Calculated properties

* acid hydrolysis reaction of Si(OH)3-OZr(OH)3 with H3O⁺ (aqueous Si–O cleavage, Zr silicate cluster model), 3 further explicit waters, etchant at 1 mol/L, associative path: ωB97M-V/SMD//B3LYP-D4 (remark: this method missed its lab check; the change with temperature is unreliable; the metal has fewer neighbors than in many solids, so may react far more easily than its film; the metal may hold too few waters; forms with a further bridge, which can be much lower, were left out) Gibbs free energy barrier at 80 °C (largest rise from the reactants or any preceding minimum) 77.1 kJ/mol, common logarithm of the transition-state theory (TST) rate per bond per second in 1 molar etchant at 80 °C 1.5, Gibbs free energy barrier at 160 °C (largest rise from the reactants or any preceding minimum) 79.7 kJ/mol, common logarithm of the transition-state theory (TST) rate per bond per second in 1 molar etchant at 160 °C 3.3
* B-substituted AlN in the layered hexagonal phase, kept flat, with B at 25% cation-site occupancy, stress-free, one quasi-random Al36B12N48 cell: DFT-LDA (remark: not checked against measurements) total energy difference with respect to the wurtzite phase 290.9 meV per formula unit